Simulation summary

## rutile GeO2 (P4_2/mnm, #136), hydrogen at an interstitial site, charge state +1
PBEsol results
distance from H to O (the nearest O): 1.02 Å
stretching force constant between H and O (the nearest O): 30.8 eV/Å²
distance from H to O (the 2nd nearest O): 1.87 Å
stretching force constant between H and O (the 2nd nearest O): -2.4 eV/Å²
distance from H to O (the 3rd to 4th nearest O): 2.15 Å
stretching force constant between H and O (the 3rd to 4th nearest O): -0.5 eV/Å²